## clean Cu(111) surface, reaction Hf(NMe2)4 → C8H23HfN4* + H* (by C-H scission; Hf(NMe2)4 = tetrakis(dimethylamido)hafnium) at a full inhibitor layer of 1,3-diisopropylimidazol-2-ylidene (bound by IiPr → IiPr*; 1.3 per nm²), less one molecule per cell,, simulation cell cross-section 1.48 nm²
r2SCAN+rVV10 results
remark: not checked against measurements; an unconfirmed saddle
ΔE_TS (vs. separated reactants): -0.80 eV
E_a from the adsorbed state: 0.85 eV

## amorphous SiO2 with 4.1 OH/nm², reaction O-H* + Ir(MeCp)(chd) → O-Ir(chd)* + MeCpH (Ir(MeCp)(chd) = (1,3-cyclohexadiene)(methylcyclopentadienyl)iridium) at a full inhibitor layer of (dimethylamino)trimethylsilane (bound by SiMe3(NMe2) + H* → SiC3H9* + C2H7N; 2.8 per nm²), 1.45 nm² surface unit cell, gas-phase pressure of 10 Pa
transition-state theory on ωB97M-V//r2SCAN+rVV10 results
remark: not checked against measurements; from a constrained structure, not a true saddle; one patch of a glass that a learned potential made; the slab has a lower form; with estimated vibrations
Arrhenius activation energy of the reaction from the adsorbed state at 250 °C: 3.92 eV
log10 of the rate constant from the adsorbed state in s⁻¹ at 250 °C: -24.3
log10 of the reactive sticking coefficient at 250 °C: -36.3

## clean TiN(100), reaction RuCpEt(CO)2 → Ru(C5H5)(CO)2* + Et* (RuCpEt(CO)2 = dicarbonyl(cyclopentadienyl)(ethyl)ruthenium) at a full inhibitor layer of bis(dimethylamino)dimethylsilane (bound by SiMe2(NMe2)2 → SiC4H12N* + C2H6N*; 1.1 per nm²), 1.78 nm² surface unit cell, gas-phase pressure of 10 Pa
transition-state theory on r2SCAN+rVV10 results
remark: not checked against measurements; its electronic state is in doubt; other bonds change too; the inhibitors move aside, over an unknown barrier; with estimated vibrations
Arrhenius activation energy of the reaction from the adsorbed state at 250 °C: 1.51 eV
log10(ν / s⁻¹) of the reaction out of the adsorbed state at 250 °C: 14.8
log10 of the rate constant from the adsorbed state in s⁻¹ at 250 °C: 0.3
decadic logarithm of the reverse reaction rate constant, k in s⁻¹, at 250 °C: 2.4
log10 of the forward rate per site in s⁻¹ at 250 °C, ignoring the reverse reaction: -6.2

## clean W(110) surface, reaction [C8H17S]* + MoCl5 → Cl* + [C8H17S]MoCl4* at a full inhibitor layer of 1-octanethiol (bound by OctSH → C8H17S* + ½ H2; 6.1 per nm²), less one molecule per cell,, simulation cell cross-section 1.48 nm²
r2SCAN+rVV10 results
reacting Mo-S distance at the transition state: 3.07 Å
reacting Mo-Cl distance at the transition state: 3.42 Å
reacting Cl-W distance at the transition state: 3.47 Å

## amorphous HfO2 with 6.7 OH/nm², reaction O-[C3H9Si]* + Hf(NO3)4 → O-Hf(NO3)3* + [C3H9Si]NO3 at a full inhibitor layer of (dimethylamino)trimethylsilane (bound by SiMe3(NMe2) + H* → SiC3H9* + C2H7N; 2.5 per nm²), less one molecule per cell,, simulation cell cross-section 1.19 nm²
r2SCAN+rVV10 results
remark: one patch of a glass that a learned potential made
TS Si···O distance, shorter reacting contact: 1.98 Å
d_long(Si-O) of the reacting pairs at the TS: 2.14 Å
transition-state Hf···O separation, minimum of 3 reacting pairs: 2.00 Å
largest of 3 reacting Hf–O interatomic distances at the saddle point: 2.40 Å

## clean Ru(0001) surface, reaction SiH(NMe2)3 → Si(NMe2)3* + H* (SiH(NMe2)3 = tris(dimethylamino)silane) at a full inhibitor layer of butanethiol (bound by BuSH → C4H9S* + ½ H2; 5.7 per nm²), 1.57 nm² surface unit cell, gas-phase pressure of 10 Pa
transition-state theory on rev-vdW-DF2//r2SCAN+rVV10 results
remark: not checked against measurements; from a constrained structure, not a true saddle; the inhibitors move aside, over an unknown barrier; with estimated vibrations
Arrhenius activation energy of the reaction from the adsorbed state at 250 °C: 6.12 eV
log10 of the rate constant from the adsorbed state in s⁻¹ at 250 °C: -48.6
log10 of the reactive sticking coefficient at 250 °C: -63.6